Calculated properties

[phonons alone in r2SCAN, at 300 K] C14 Laves phase KPb2: electron λ_mfp (300 K, r2SCAN) = 4.3 nm
[phonons alone in r2SCAN, at 300 K] MgRh2Si (Fm-3m): electron λ_mfp (300 K, r2SCAN) = 38.6 nm
[phonons alone in r2SCAN, at 300 K] GaSnYb (P6_3/mmc): electron λ_mfp (300 K, r2SCAN) = 17.5 nm
[phonons alone in r2SCAN, at 300 K] shandite-type Pd3S2Tl2: electron λ_mfp (300 K, r2SCAN) = 4.1 nm
[phonons alone in r2SCAN, at 300 K] CrB-type AlHf: electron λ_mfp (300 K, r2SCAN) = 5.6 nm
[phonons alone in r2SCAN, at 300 K] Ti2MnB2 (P4/mbm): electron λ_mfp (300 K, r2SCAN) = 13.1 nm
[phonons alone in r2SCAN, at 300 K] Ge2IrSr (Cmcm): electron λ_mfp (300 K, r2SCAN) = 4.5 nm
[phonons alone in r2SCAN, at 300 K] CeRh (Cmcm): electron λ_mfp (300 K, r2SCAN) = 5.0 nm